crystal & system & method & remark & Al 2p3/2 binding energy shift relative to the substrate peak [eV] \\
\hline
Al2O3 (amorphous, 7.2 surface OH per nm²) & surface Al atom (bonded to 5 O, and to F of the adsorbate; 2.0 Å below the adsorbate-free surface's top heavy atom) beside intact adsorbed CH3F, coverage 0.90 per nm² & HSE06 ΔSCF on r2SCAN+rVV10 geometries & its lab check passed, but had no case like this; one small patch, and a learned potential made the glass; the surface is metastable, as it has a lower form & 0.92 \\